Calculated properties

| crystal | symmetry | functional | bulk modulus [GPa] |
|---|---|---|---|
| Rb7Mn2I11 | C2 | r2SCAN+U+rVV10 | 11 |